{"compound": "zinc-blende GaSb", "space_group": "F-43m", "system": "P on Ga's site, neutral, 1e20 defects/cm³", "method": "PBEsol (partly with r²SCAN force constants) + T-matrix and Boltzmann transport", "remark": "the same calculation in r2SCAN missed its lab check; rough, as its electronic state depends on the k-points; the host's gap nearly or wholly closes in this functional; the force constants are rough", "average inverse relaxation time for phonon-defect scattering at 0.5 THz (mass term only) [ns⁻¹]": 0.0070, "average inverse relaxation time for phonon-defect scattering at 1 THz (mass term only) [ns⁻¹]": 0.17, "average inverse relaxation time for phonon-defect scattering at 1.5 THz (mass term only) [ns⁻¹]": 2.9, "average inverse relaxation time for phonon-defect scattering at 2 THz (mass term only) [ns⁻¹]": 6.8, "average inverse relaxation time for phonon-defect scattering at 3 THz (mass term only) [ns⁻¹]": 1.0}
{"compound": "surface reaction Ti(CH3)Br3* + H* → TiBr3* + CH4* on the Al-terminated Al3Ti(110) surface", "method": "RPBE//rev-vdW-DF2", "remark": "this method puts whole depositions too far uphill; the program warned about an electronic state", "ΔE_rxn (species adsorbed separately) [eV]": -0.72}
{"compound": "gas-phase ion-pair formation e⁻ + GeHMe3 → GeHMe2⁺ + CH3⁻ + e⁻", "method": "PBE0-D3(BJ)//ωB97X-D3(BJ)", "remark": "not checked against measurements", "thermochemical threshold E_th(0 K) [eV]": 10.12}
{"compound": "clean cobalt (0001) surface", "system": "reaction [C6H5N]H* + MoO2Cl2 → [C6H5N]MoO2Cl* + HCl at a full inhibitor layer of aniline (bound by aniline → C6H6N* + ½ H2; 2.0 per nm²), lateral cell area: 1.47 nm²", "method": "optB88-vdW//r²SCAN+rVV10", "remark": "not checked against measurements; from a constrained structure, not a true saddle", "energy of the transition state with respect to the separated reactants [eV]": -0.76, "transition-state energy relative to the adsorbed state [eV]": 0.60}
{"compound": "hexafluoroacetylacetone (enol) adsorbed on hydroxylated anatase TiO2(001), with 4.7 terminal OH per nm²", "system": "molecularly adsorbed at 0.78 per nm²", "method": "HSE06-D3//r²SCAN+rVV10", "remark": "not checked against measurements; the real surface's reconstruction is left out", "adsorption energy, defined as E(adsorbate/surface) − E(surface) − E(free adsorbate) [eV]": -0.85}
{"compound": "amorphous In-Ga-Zn oxide (In:Ga:Zn = 4:1:1)", "system": "In atom (bonded to 5 O; 3.75 Å from the defect) at interstitial H (charge -1; as H on metal; nearest metals In at 1.9 Å, In at 2.0 Å, Ga at 2.8 Å, In at 3.0 Å and In at 3.1 Å)", "method": "LAK on r²SCAN geometries", "remark": "such values missed their lab check, which had only other elements; a learned potential made the glass; usually not the lowest form at this charge", "¹¹⁵In quadrupolar coupling constant C_Q [MHz]": 282}
{"compound": "a-InGaZnO4 cooled at a rate of 270 × 10¹² K/s", "system": "O atom (bonded to 1 In and 2 Zn at 1.89 to 2.08 Å), undefected host, quenched structure no. 6", "method": "r²SCAN", "remark": "such values missed their lab check; a learned potential made the glass", "¹⁷O QCC (C_Q) [MHz]": 4.48, "asymmetry parameter η of the electric field gradient tensor": 0.65}
{"compound": "Cl/Si(001)-(2×1) with rebonded SB-type steps", "system": "reaction Si2H6(g) + Cl* → SiH3* + SiH3Cl(g) (exchange with a surface group; the two bonds swap partners) at a surface Si atom that is rebonded to a step, 4.73 nm² slab cell", "method": "HSE06-D3(BJ)//r²SCAN+rVV10 with a CCSD(T) cluster correction", "remark": "not checked against measurements; other bonds change too; the product isn't quite the equation's", "energy of the separated products relative to the separated reactants [eV]": -0.40, "pre-desorption reaction energy, from separated reactants to adsorbed products [eV]": 1.38}
{"compound": "near-interface Sn_Zn plus H in an a-Al2O3/a-InGaZn4O7 stack", "system": "a-InGaZn4O7 side of interface 1, d = 6.8 Å", "method": "HISS", "remark": "one site in one model; the glass itself may hold the carrier; the same calculation in HSE06 missed its lab check", "E(+3/+1) − E_V, with E_V of amorphous InGaZn4O7 [eV]": 2.90}
{"compound": "gaseous NbF5(CO)", "system": "name: carbonylpentafluoroniobium", "method": "r²SCAN-D4//ωB97X-D3(BJ)", "remark": "not checked against measurements", "IP_vert [eV]": 13.24, "IE_ad (rearranged cation structure) [eV]": 11.42, "EA_v [eV]": 0.93, "adiabatic electron affinity E_ea [eV]": 2.17, "anion VDE [eV]": 2.89}
{"compound": "the gas-phase reaction GaH2(OH) → GaH(OH) + H", "method": "PBE0-D3(BJ)", "remark": "not checked against measurements", "ΔH_diss(298 K) of the bond [kJ mol⁻¹]": 316.8, "ΔS_rxn at 298 K and 1 bar [J/(mol K)]": 116}
{"compound": "amorphous SiO2 surface bearing 4.1 OH groups per nm²", "system": "reaction [CH3O3S]* + MoO2Cl2 → Cl* + [CH3O3S]MoO2Cl at a full inhibitor layer of methanesulfonic acid (bound by MeSO3H + OH* → CH3SO3* + H2O; 3.4 per nm²), less one molecule per cell,, surface cell area 1.45 nm², p = 10 Pa", "method": "transition-state theory on r²SCAN+rVV10", "remark": "not checked against measurements; one patch of a glass that a learned potential made; the slab has a lower form; with estimated vibrations", "log10 of the net rate per site in s⁻¹ at 250 °C, ignoring competing reactions": -8.9, "log10 of the net rate per site in s⁻¹ at 400 °C, ignoring competing reactions": -7.1, "log10 of the net rate per site in s⁻¹ at 550 °C, ignoring competing reactions": -6.0}
{"compound": "S in place of one Ir atom in the top plane of the Ir(111) surface", "system": "S relaxes off the site", "method": "BEEF-vdW on rescaled rev-vdW-DF2 geometries", "remark": "the same calculation in rev-vdW-DF2 missed its lab check on pure metals", "substitution energy ΔE_sub (S reservoir: H2S gas minus H2, Ir reservoir: solid Ir) [eV]": -0.19, "seg. energy (ref. like site at depth 4.4 Å, negative favors this site) [eV]": -2.68}
{"compound": "fragmentation of surface-bound CHC into surface-bound CH and a carbon adatom on the (001) face of beta-Mo2N terminated by molybdenum and nitrogen", "method": "harmonic transition-state theory on optB88-vdW//rev-vdW-DF2", "remark": "the same calculation in rev-vdW-DF2 missed its lab check on barriers; the saddle has no imaginary mode on a rigid slab; a much lower path may exist", "log10(k_f/s⁻¹) at 200 °C": -5.3, "log10(k_f/s⁻¹) at 300 °C": -2.2, "log10(k_f/s⁻¹) at 400 °C": 0.0, "log10 of the reverse reaction rate per site in s⁻¹ at unit coverages and 300 °C": -12.0}
{"compound": "rhodium film strained to the in-plane lattice constant of bare TiN(100)", "method": "rev-vdW-DF2", "remark": "the same calculation in r2SCAN+rVV10 missed its lab check on wetting", "differential formation energy per atom of monolayer 1, unstrained bulk metal reference (wetting if negative) [eV]": 1.02, "formation energy per atom of monolayer 2 relative to the unstrained bulk metal [eV]": 0.34, "formation energy per atom of monolayer 3 relative to the unstrained bulk metal [eV]": 0.17, "Δγ for the first monolayer, bulk-metal reference [J/m^2]": 1.83, "binding energy per atom of the first monolayer relative to free atoms (positive = bound) [eV]": 5.09}
{"compound": "gaseous SeI2⁺", "system": "doublet, cation of: selenium diiodide", "method": "ωB97X-D3(BJ)", "Se–I distance (center to ligand) [angstrom]": 2.412, "angle between two Se–I bonds [degrees]": 105}